Calculated properties

compound, system, method, remark, gallium-71 quadrupolar coupling C_Q [MHz]
low-density amorphous InGaZnO4 (5.53 g/cm³), "Ga atom (bonded to 5 O at 1.83 to 2.11 Å), non-defective cell, melt-quench realization 2", LAK on r²SCAN geometries, such values missed their lab check; a learned potential made the glass, 21.8
amorphous Ga2O3, "Ga atom (bonded to 4 O; to 5 O without the defect; 2.44 Å from the defect) at an O vacancy (charge +2; the missing O was bonded to 4 Ga; nearest metals Ga at 1.9 Å, Ga at 2.1 Å, Ga at 2.4 Å, Ga at 2.6 Å and Ga at 3.1 Å)", HSE06 on r²SCAN geometries, such values missed their lab check; a learned potential made the glass, 14.7